Mo(110), with half a layer of O in threefold hollows (2×1), surface Mo atom (bonded to O and 10 Mo, and to Ru of the adsorbate; 1.1 Å below the adsorbate-free surface's top heavy atom; one of 2 alike) beside reacted (benzene)(1,3-cyclohexadiene)ruthenium (split into C6H8Ru (on Mo and O) and C6H6 (with no bond to the surface)), coverage 0.89 per nm²; r²SCAN ΔSCF on r²SCAN+rVV10 geometries (remark: its lab check passed, but had no case like this; other products may be lower); core-level Mo 3d5/2 binding energy (from the Fermi level, calibrated to one measured line) 228.10 eV; core-level Mo 3d5/2 binding-energy shift (relative to the substrate's own line) 0.20 eV; initial-state part of the Mo 3d5/2 shift (relative to the substrate's own line) 0.32 eV; final-state (screening) part of the Mo 3d5/2 shift (relative to the substrate's own line) -0.12 eV